Computed values

When Ca5Si2N6 (C2/c) is calculated with r2SCAN+U, at the ground state's structure, the estimated energy gap from the Eu²⁺ 5d level to the bottom of the conduction band is 0.59 eV. We ran r2SCAN+U, at the ground state's structure on cesium barium fluoride (CsBaF3) (Pnma) and found that its estimated energy gap from the Eu²⁺ 5d level to the bottom of the conduction band is -0.22 eV. We ran r2SCAN+U, at the ground state's structure on Ca2SiSe4 (Pnma) and found that its estimated energy gap from the Eu²⁺ 5d level to the bottom of the conduction band is 0.42 eV. When alpha-Sr3(PO4)2 (R-3m) is calculated with r2SCAN+U, at the ground state's structure, the estimated energy gap from the Eu²⁺ 5d level to the bottom of the conduction band is 1.15 eV. We ran r2SCAN+U, at the ground state's structure on RbBF4 (P42/nmc) and found that its estimated energy gap from the Eu²⁺ 5d level to the bottom of the conduction band is 1.48 eV. We ran r2SCAN+U, at the ground state's structure on CaSiN2 (I-42d) and found that its estimated energy gap from the Eu²⁺ 5d level to the bottom of the conduction band is 1.22 eV. We ran r2SCAN+U, at the ground state's structure on LiSrBr2Cl (Pnma) and found that its estimated energy gap from the Eu²⁺ 5d level to the bottom of the conduction band is 1.49 eV.